Simulation summary

Compound	System	Functional	Surface LUMO depth below the bulk conduction band minimum [eV]	Azimuthally averaged tensile surface stress [N/m]
β-CdP2	(101) facet, outermost layer Cd (out of CdP), subsurface P (out of CdP) and P	r²SCAN	0.79	0.4